formula  symmetry  method  maximum on-site magnetic moment [μB]  magnetisation μ0M [T]  energy of the lowest non-ferromagnetic order relative to the ferromagnetic state [meV per magnetic atom]
Co1 Cu1 O3  P-1, no. 2  r2SCAN+U+rVV10  0.85  0.00  -9